DFT results

gas-phase proton-transfer reaction Al(CH3)(NH2)Cl + NH3 → Al(NH2)2Cl + CH4
functional: ωB97M-V//ωB97X-D3(BJ)
κ_Eck at 100 °C for the highest-lying TS: 5
κ_Eck at 200 °C for the highest-lying TS: 2.6
κ_Eck at 300 °C for the highest-lying TS: 1.9
κ_Eck at 400 °C for the highest-lying TS: 1.6

pristine Mo(110), band of the in-plane vibration of H bonded to three Mo (the lower in wavenumber of 2 such; one mode per cell) at the reacting site before the step OMe* + H* → MeOH (earlier: MeOH dissociates at a bond to H), cell area 1.1 nm²
functional: rev-vdW-DF2
remark: not checked against measurements
infrared band strength per cell for out-of-plane polarisation: 0.0 km/mol